a-In2O3, O atom (of a hydroxyl; neighbours In at 2.19 Å (which has 6 O), In at 2.32 Å (6 O), In at 2.43 Å (7 O); H at 0.976 Å; 0.98 Å from the defect) at interstitial H (charge +1; as a hydroxyl; nearest metals In at 2.4 Å, In at 2.7 Å, In at 2.7 Å, In at 2.8 Å and In at 2.8 Å) by r2SCAN (remark: such values missed their lab check; a learned potential made the glass) -> quadrupole coupling C_Q of ¹⁷O -5.32 MHz, field-gradient asymmetry η 0.64
amorphous In-Ga-Zn oxide (In:Ga:Zn = 5:1:6), O atom (bonded to 1 In and 3 Zn; 3.03 Å from the defect) at an O vacancy holding two H (charge +2; as one H on metal and a hydroxyl; the missing O was bonded to 4 Zn; nearest metals Zn at 1.9 Å, Zn at 1.9 Å, Zn at 2.0 Å, Zn at 2.0 Å and Ga at 3.6 Å) by HSE06 on r2SCAN geometries (remark: such values missed their lab check; a learned potential made the glass) -> quadrupole coupling C_Q of ¹⁷O 1.90 MHz